According to r2SCAN+rVV10//rev-vdW-DF2, CHNH* dissociation to CH* and NH* on the Si termination of ZrSi2(021) (c < a < b setting) (remark: not checked against measurements) has a surface reaction energy ΔE, each adsorbate in its own cell of -1.39 eV.